First-principles data

| crystal | space group | method | net magnetic moment μ [μB per atom] | experimental value |
|---|---|---|---|---|
| cubic Cs₂NaPuF₆ | Fm3̄m | r²SCAN+U | 0.50 | - |
| monoclinic LiTlIrF₆ | C2/c | r2SCAN meta-GGA | 0.00 | - |
| tetragonal Cs₂EuV₄O₁₂ | P4/mmm | r2SCAN meta-GGA | 0.37 | - |
| orthorhombic Sr₂Ca₆Mn₈O₂₃ | Pmm2 | r²SCAN+U | 0.51 | - |
| orthorhombic La₅MgZn₆ | Immm | r2SCAN meta-GGA | 0.05 | - |
| MgFe2O4 | P4122 | r²SCAN+U | 0.00 | MgFe2O4 (spinel, Fd-3m): saturation moment per atom = 0.157 μB |
| NiRh3 | I4/mmm | r2SCAN meta-GGA | 0.44 | - |
| SrMg2MnSe4 | Cmcm | r2SCAN meta-GGA | 0.00 | - |
| monoclinic CoPd₂Te₄ | C2/m | r2SCAN meta-GGA | 0.00 | - |
| monoclinic La₃MgIn₃ | C2/m | r2SCAN meta-GGA | 0.08 | - |
| triclinic C₆H₁₂CuN₆O₁₀ | P1̄ | r²SCAN+rVV10 | 0.03 | - |
| triclinic Li₂CuPdF₆ | P1 | r2SCAN meta-GGA | 0.00 | - |